Calculated properties

According to r2SCAN, L21 ScPd$_{2}$Ga has a compression modulus of 142 GPa. According to r2SCAN, Ba$_{2}$AgScO$_{4}$ (space group P4/mmm) has a compression modulus of 91 GPa. According to r²SCAN+rVV10, Ca$_{4}$In$_{2}$O (space group I4$_{1}$/amd) has a compression modulus of 50 GPa. According to r2SCAN, Hf$_{9}$W$_{4}$Se (space group P6$_{3}$/mmc) has a compression modulus of 141 GPa. At the r2SCAN level, EuRuIn$_{5}$ (space group P4/mmm) shows a compression modulus of 68 GPa. At the r²SCAN+rVV10 level, HgCd$_{4}$Te$_{5}$ (space group R3m) shows a compression modulus of 43 GPa. According to r2SCAN, ZnAlON (space group Pmc21) has a compression modulus of 172 GPa. At the r²SCAN+rVV10 level, SrAl$_{2}$Te$_{2}$Se$_{2}$ (space group Cccm) shows a compression modulus of 32 GPa. At the r2SCAN level, Y$_{2}$Co$_{2}$Si$_{2}$C (space group C2/m) shows a compression modulus of 127 GPa. According to r2SCAN, Ni$_{6}$AlGe (space group Fm$\bar{3}$m) has a compression modulus of 208 GPa. According to r²SCAN+rVV10, Hg6Tl (space group P4/mmm) has a compression modulus of 28 GPa. At the r²SCAN+U level, MgNi$_{2}$O$_{4}$ (space group I4$_{1}$/amd) shows a compression modulus of 168 GPa. According to r2SCAN, LaRuSiN (space group P4/nmm) has a compression modulus of 70 GPa. According to r2SCAN, La$_{3}$Ni$_{3}$Ga (space group Cmcm) has a compression modulus of 71 GPa. According to r2SCAN, Fe$_{15}$Pt$_{40}$In (space group P1) has a compression modulus of 228 GPa. At the r2SCAN level, Sc$_{4}$TiN$_{4}$ (space group R$\bar{3}$m) shows a compression modulus of 162 GPa. At the r²SCAN+rVV10 level, LaGaBiSb (space group C222$_{1}$) shows a compression modulus of 61 GPa. According to r2SCAN, Pr$_{2}$CuGa$_{7}$ (space group P4mm) has a compression modulus of 81 GPa. At the r2SCAN level, Fe$_{3}$Ni$_{8}$ (space group C2/m) shows a compression modulus of 208 GPa. At the r2SCAN level, Zr$_{2}$Be$_{2}$Pb (space group P4/mbm) shows a compression modulus of 113 GPa. According to r2SCAN, VMoAs$_{2}$ (space group Pmc2$_{1}$) has a compression modulus of 131 GPa. At the r2SCAN level, Ta4Mo3Ir (space group Im-3m) shows a compression modulus of 257 GPa. At the r²SCAN+rVV10 level, CeBi3Se6 (space group P21/m) shows a compression modulus of 40 GPa. According to r2SCAN, ZrTe$_{4}$ (space group I4$_{1}$/a) has a compression modulus of 35 GPa.